At the PBE level, the (11-20) surface of MoP (space group P-6m2) (6.5 Å film) shows an E_surf of 2.31 J/m².
At the PBE level, the (100) surface of Sr2TiSnO6 (space group I4/m) (8.5 Å film) shows an electron affinity (EA) of 3.67 eV.
According to PBEsol, the O_N defect in hexagonal HfWN2 (space group P-6m2) (sublattice concentration 1/18) has an average DOS within approximately ±0.4 eV of the Fermi level of 0.403 states/eV per atom.
At the rVV10 level, a sheet of InAl2P3 (space group P3m1) (1 layer) (remark: doubtful) shows an average DOS within approximately ±0.2 eV of the Fermi level of 0.351 states/eV per atom.
At the PBEsol level, trigonal MgCdZn2S4 (space group P3m1) shows a ΔEf of -0.91 eV/atom.
At the PBEsol+D3(BJ) level, the (11-20) surface plane of trigonal Zn2SeTe (space group P3m1) (6.3-Å-thick slab) shows an E_vac − E_VBM of 5.69 eV.
At the WC level, the Au_Mg defect (site 3 of 7) in trigonal CdMg7S6Te2 (space group P3m1) (Au doping level: 14.3%) (remark: doubtful) shows a net spin magnetic moment per cell of 0.035 μ_B and a highest spin moment of any atom of 0.010 μ_B.
At the PBE level, the (0001) surface plane of trigonal SnO2 (space group P3221) (8.5-Å-thick slab) shows an electron affinity (EA) of 5.76 eV. Experimentally, SnO2 (P42/mnm) has an electron affinity of 4.3 eV.
At the PBE level, the C_N defect (next to 3 Al and 1 Ga) in monoclinic InGa3Al2N6 (space group Cm) (sublattice concentration 1/18) shows a net spin magnetic moment per cell of 0.992 μ_B and a highest spin moment of any atom of 0.262 μ_B.
At the PBE level, a (110)-cut slab of BP (t ≈ 10 Å, outermost P atoms replaced with As) shows an E_vac − E_VBM of 5.22 eV.
At the r2SCAN level, the (11-20) surface of CoNiGeSi3 (space group R3m) (5.7 Å film) shows a mean distance to the closest neighbouring atom of 2.317 Å, a slab thickness between the outermost nuclei of 4.129 Å and a minimum interatomic distance of 2.291 Å.
According to rev-vdW-DF2, a 2D sheet of monoclinic GeBiSbTe4 (space group Cm) (1 ML) has a ΔEf of -0.10 eV/atom.